DFT results

1. amorphous C54H30Si16 at 2.154 g/cm³: r2SCAN+rVV10 (remark: a learned potential made the glass) Young's modulus 146 GPa, mean number of nearest neighbours 3.55, mean bond length 1.705 Å, ΔEf 0.224 eV atom⁻¹, P 3.8 GPa